{"formula": "Li2TaNbO6", "sg": "R-3", "case": "-3.6% uniaxial strain along [0001], other dimensions held", "xc": "rSCAN", "orientationally averaged effective hole mass (harmonic average) [m₀]": 0.780}